DFT results

Calculations on gaseous Co(PF3)2 (name: bis(trifluorophosphine)cobalt) with ωB97X-D3(BJ) yield a Co-P distance (center to ligand) of 2.086 Å and a P-Co-P angle of 149 degrees.